Calculated properties

r2SCAN meta-GGA run on orthorhombic Pd2Au [Immm], sheared by +6.75% between the [100] and [010] axes finished: density of states N(E) averaged over approximately E_F ± 0.2 eV = 1.206 states/eV per atom, strain-induced change in total energy = 15.71 meV atom⁻¹, shear stress τ = 4.658 GPa
RPBE run on CuSnO2, ultrathin sheet, biaxial in-plane strain ε = +2.4% (remark: without LO-TO splitting) finished: highest-frequency Γ mode without LO–TO splitting = 437 cm⁻¹